Calculated properties

According to HSE06, an O vacancy (charge +1; the missing O was bonded to 1 In, 1 Ga and 1 Zn; nearest metals Ga at 1.7 Å, In at 2.2 Å, Zn at 3.0 Å, Zn at 3.4 Å and Zn at 3.8 Å) in amorphous InGaZnO4 with a low mass density of 5.24 g cm⁻³ (remark: not checked against measurements; a learned potential made the glass) has a relative energy E_rel (zero at the mean of the two neighboring charge states, positive for a never-stable form) of 0.70 eV.